| compound | space group | system | functional | remark | result |
|---|---|---|---|---|---|
| RuAl | Pm-3m | La$_{\mathrm{Al}}$ defect | optB86b-vdW on r²SCAN geometries | not checked against measurements | La impurity formation energy, referenced to bulk La and bulk Al 2.68 eV |
| TiAl$_{3}$ | I4/mmm | Cd$_{\mathrm{Al}}$ defect, the lowest of the inequivalent sites, rich limits set by the pure elements or spontaneous vacancies, ignoring other compounds | optB86b-vdW on r²SCAN geometries | not checked against measurements | heat of solution of bulk cadmium at the Ti-rich limit 0.53 eV; heat of solution of bulk cadmium at the Al-rich limit 1.07 eV |
| NbSi$_{2}$ | P6$_{2}$22 | Rh$_{\mathrm{Nb}}$ defect, rich limits set by the pure elements or spontaneous vacancies, ignoring other compounds | PBEsol on r²SCAN geometries | not checked against measurements | heat of solution of bulk rhodium at the Nb-rich limit 0.93 eV; heat of solution of bulk rhodium at the Si-rich limit -1.05 eV |
| NbAl$_{3}$ | I4/mmm | Cl$_{\mathrm{i}}$ defect, most stable site, Cl taken from HCl with release of H2 | r²SCAN+rVV10 on rescaled r²SCAN geometries | not checked against measurements | solution energy without ZPE correction 6.01 eV; dissolution energy with r2SCAN zero-point correction 6.02 eV |